Task: estimate the r²SCAN result for La4Bi3Te in Fmmm, no. 69.
Answer: DOS within ~0.4 eV of EF 0.344 states/eV per atom

Task: estimate the r²SCAN result for Sr2LaMn2O7 in I4mm, no. 107 (spins ferromagnetic).
Answer: V/N 12.5 Å3/atom